We ran r²SCAN+rVV10 on Co2NbGa(101) (P4/mmm) and found that its γ_surf is 2.60 J m⁻².